According to r²SCAN+rVV10, an isolated slab of 6 cation layers cleaved from bulk α-Al2O3 (corundum, R-3c) along the (11-20) plane (orientation given for a 4.8 × 4.8 × 13.0 Å bulk cell, 1 × 2 nitrogen atoms replacing 1 × 3 oxygen atoms per 36 Å² cell on each face) (remark: not checked against measurements) has a specific surface energy (mean of both faces, relative to the crystal and free NH3 and H2O at 0 K) of 4.89 J/m^2, an E_rel (ref. bulk α corundum R-3c + free NH3 + free H2O, T = 0 K) of 903.9 meV per cation, an E_sub per 2 N replacing 3 O (bare film reference, NH3 source, H2O by-product, negative if favorable) of 5.227 eV, a size of the vacuum-level shift from one face to the other of 0.00 eV and an ionisation potential shift relative to the clean slab (measured from the bulk valence band maximum, averaged over the two faces) of -1.19 eV.

At the PBEsol on r²SCAN+rVV10 geometries level, a free-standing (001) slab of antipolar orthorhombic (Pbca) Hf0.5Zr0.5O2 with 6 cation layers (2 O replaced (2 F for each) per 53 Å² surface cell per side, layer-by-layer Hf/Zr ordering, indices of the 10.0 × 5.2 × 5.1 Å bulk cell) (remark: not checked against measurements) shows a specific surface energy (mean of both faces, relative to the crystal and free HF and H2O at 0 K) of 0.01 J/m^2, an E_form referenced to monoclinic P21/c bulk and free molecular HF and H2O at 0 K of 44.3 meV per cation, a total energy of the corresponding bulk phase relative to the bulk m-phase (P21/c) of 41.1 meV per cation and a size of the vacuum-level shift from one face to the other of 0.01 eV.

According to LDA on r²SCAN+rVV10 geometries, c-CeO2(100) (fluorite, Fm-3m, free-standing slab, 6 cation layers) (clean film held at +2% biaxial lattice strain) (remark: not checked against measurements) has a specific surface energy (mean of both faces, relative to the equally strained crystal) of 1.87 J/m^2, an energy relative to the bulk cubic (fluorite, Fm-3m) phase without strain of 678.5 meV per cation, an energy of the equally strained crystal that it was cut from relative to the bulk cubic (fluorite, Fm-3m) phase without strain of 83.3 meV per cation and a size of the vacuum-level shift from one face to the other of 0.00 eV.

At the DFT (PBEsol) level, the (3 3 -1)-oriented surface of Rh (Fm-3m, No. 225) (stepped surface with (110) terraces, unreconstructed) (remark: not checked against measurements) shows a specific surface energy of 2.81 J/m^2.

According to r²SCAN on r²SCAN+rVV10 geometries, a free-standing (110) film of 4 cation layers cut from rutile (P42/mnm) GeO2 (2×1 cell, with 2 NH3 taken up on each face per 36 Å² cell) (remark: not checked against measurements) has a specific surface energy (mean of both faces, relative to the crystal and free NH3 at 0 K) of -0.07 J/m^2, an energy with respect to bulk rutile (P42/mnm) and gas-phase NH3 at 0 K of -20.5 meV per cation and a reaction energy per NH3 taken up by the bare film (negative if exothermic) of -1.375 eV.

According to r²SCAN on r²SCAN+rVV10 geometries, a free-standing (210) film of 8 cation layers cut from antipolar orthorhombic (Pbca) HfO2 (indexed on a 10.0 × 5.2 × 5.0 Å cell, with 6 H2O taken up on each face per 73 Å² cell) (remark: the same calculation in r2SCAN+rVV10 missed its lab check) has a specific surface energy (mean of both faces, relative to the crystal and free H2O at 0 K) of -0.34 J/m^2 and a reaction energy per H2O taken up by the bare film (negative if exothermic) of -1.624 eV.

According to RPBE on rescaled PBEsol geometries, the (4 3 -1)-oriented surface of WSi2 (C11b-type, unreconstructed (110)-vicinal step, edge termination ranked 2nd in PBEsol energy at mid-range chemical potentials (halfway between the pure-element limits), lowest-coordinated site Si with CN = 5, +1 Si per step period vs. crystal plus terraces) (remark: not checked against measurements) has a specific surface energy (chemical potentials midway between the pure elements' limits) of 2.21 J/m^2.

According to PBEsol in Quantum ESPRESSO on r²SCAN+rVV10 geometries, a free-standing (210) slab of antipolar orthorhombic (Pbca) ZrO2 with 12 cation layers (pristine surface, indexed using lattice parameters 10.1, 5.3 and 5.1 Å) (remark: not checked against measurements) has a specific surface energy (mean of both faces) of 1.52 J/m^2.

At the LDA on r²SCAN+rVV10 geometries level, a free-standing (0001) film of 4 cation layers cut from hexagonal (P-3m1) La2O3 (indexed on a 3.9 × 3.9 × 6.1 Å cell, 2×2 cell, with 3 × (O replaced by NH) on each face per 53 Å² cell) (remark: not checked against measurements) shows a specific surface energy (mean of both faces, relative to the crystal and free NH3 and H2O at 0 K) of 2.46 J/m^2, an energy relative to the bulk hexagonal (P-3m1) phase and free NH3 and H2O at 0 K of 1024.9 meV per cation and a surface functionalization energy per O replaced by NH (from the bare film, reactant NH3, byproduct H2O, negative if downhill) of 1.659 eV.

In experiments on Ni (Fm-3m), the mean surface energy is 1.94 J/m² (at melting point, in vacuum, zero creep). At the RPBE on rescaled PBEsol geometries level, a Ni(553) slab (Fm-3m, No. 225) (stepped surface with (111) terraces, unreconstructed) (remark: not checked against measurements) shows a specific surface energy of 1.86 J/m^2.

According to r²SCAN+rVV10, a (100)-cut slab of B1-ZnO (Fm-3m) with 8 cationic layers and vacuum on both sides (cell: 2×2, cell area: 36 Å², H2O uptake: 2 per face per cell) (remark: this method missed its lab check) has a specific surface energy (mean of both faces, relative to the crystal and free H2O at 0 K) of 0.38 J/m^2 and a reaction energy per H2O taken up by the bare film (negative if exothermic) of -0.793 eV.

According to r²SCAN+rVV10 on rescaled PBEsol geometries, a TiN(335) slab (Fm-3m, No. 225) (unreconstructed, vicinal to Ti-terminated (111), lowest-energy step-edge termination (PBEsol, midway chemical potentials), least-coordinated atom N with 3 neighbours, 1.3 excess N atoms per period relative to bulk and terraces) (remark: not checked against measurements; a single point with large forces left, so relaxing it would change the energy; run without spin, though a magnetic state lies lower) has a specific surface energy (chemical potentials midway between the pure elements' limits) of 3.64 J/m^2.

At the PBEsol on r²SCAN+rVV10 geometries level, an unsupported 6-cation-layer slab model of the rutile (P42/mnm) SnO2 (100) surface (2×1, N-substituted faces, 1 × (2 N in place of 3 O) on each side per 30 Å² cell) (remark: not checked against measurements) shows a specific surface energy (mean of both faces, relative to the crystal and free NH3 and H2O at 0 K) of 3.15 J/m^2, an energy with respect to rutile-structured (P42/mnm) bulk and isolated gas-phase NH3 and H2O at 0 K of 995.7 meV per cation, an E_sub per 2 N replacing 3 O (bare film reference, NH3 source, H2O by-product, negative if favorable) of 3.570 eV and a size of the vacuum-level shift from one face to the other of 0.00 eV.

According to r²SCAN+rVV10, an unsupported 6-cation-layer slab model of the rutile (P42/mnm) TiO2 (101) surface (2×1, N-substituted faces, 1 × (2 N in place of 3 O) on each side per 50 Å² cell) (remark: not checked against measurements) has a specific surface energy (mean of both faces, relative to the crystal and free NH3 and H2O at 0 K) of 2.55 J/m^2, an E_sub per 2 N replacing 3 O (bare film reference, NH3 source, H2O by-product, negative if favorable) of 3.398 eV, a size of the vacuum-level shift from one face to the other of 0.00 eV and an ionisation potential shift relative to the clean slab (measured from the bulk valence band maximum, averaged over the two faces) of 0.51 eV.

As measured, Co (phase not stated) has a mean surface energy of 2.282 J/m² (high temperature, printed temperature unit doubtful). At the DFT (PBEsol) level, a Co(6-1-50) slab (P6_3/mmc, No. 194) (unreconstructed stepped surface, (10-10) terraces with closely spaced top two planes, PBEsol minimum-energy edge termination with 7-fold coordinated Co as its least coordinated atom) (remark: not checked against measurements) shows a specific surface energy of 2.85 J/m^2.